{"formula": "H at an interstitial site in low-density amorphous InGaZnO4, ρ = 5.53 g cm⁻³", "case": "N = 168 atoms, sample 6", "xc": "HSE06 (relaxed in HSE06)", "remark": "a learned potential made the glass; not checked against measurements; the RPA puts such levels lower in energy", "transition level below conduction band (+1/-1, between each charge's most stable site, counting only the hydride at -1) [eV]": -0.66, "transition level below conduction band (+1/-1, between each charge's most stable site) [eV]": -0.27}